Computed values

HgMgSeTe (Cm, monoclinic) by HSE06@PBE → computed energy band gap 0.89 eV